At the r²SCAN+rVV10 level, a B atom (bonded to 3 F, and to 3 W of the surface) of intact adsorbed BF3 on clean W(110) surface (coverage 0.88 per nm²) shows a d_min(B–F) of 1.39 Å, a largest bonded B–F distance of 1.41 Å, a shortest B–W_surf bond distance of 2.45 Å, a longest B–W(surf) bond length of 2.57 Å and a vertical position with respect to the top non-H surface atom prior to adsorption of 1.9 Å.